DFT results

| Crystal | Space group | System | Functional | Result |
|---|---|---|---|---|
| Al3Ir | P63/mmc, no. 194 | suspended 0.79 nm diameter [10-10]-oriented nanowire, 24 atoms per unit cell, composition Al18Ir6 | r2SCAN meta-GGA | bond deficit of the ideal cut normalised to the bulk bond count (r_cut = 3.06 Å) 29 %; fraction of undercoordinated atoms in the ideal bulk-cut structure 83 % |
| zirconium disilicide | Cmcm, no. 63 | suspended 1.32 nm diameter [100]-oriented nanowire, 30 atoms per unit cell, composition Zr10Si20 | r2SCAN meta-GGA | bond deficit of the ideal cut normalised to the bulk bond count (r_cut = 3.27 Å) 20 %; fraction of undercoordinated atoms in the ideal bulk-cut structure 57 % |
| tantalum monophosphide | I41md, no. 109 | suspended 1.7 nm diameter [100]-oriented nanowire, 48 atoms per unit cell, composition Ta24P24 | r2SCAN meta-GGA | bond deficit of the ideal cut normalised to the bulk bond count (r_cut = 3.03 Å) 13 %; fraction of undercoordinated atoms in the ideal bulk-cut structure 42 % |